Simulation summary

According to r2SCAN+rVV10, Ir(100) + 13.6 Br/nm² (adsorbed on the bare surface) (1.18 nm² cell) (remark: a rebuilt layer, which a real surface needn't reach; from a provisional projection) has a Br-Ir ICOHP (avg.), added Br attached to 2 Ir of -2.33 eV and an ICOBI-derived mean bond order of Br–Ir bonds formed by added Br having 2 Ir in the first coordination shell of 0.39.